TaSi2C3 in P3m1, #156 was studied in PET-OMat-S (machine-learned potential), where its compression modulus equals 198 GPa.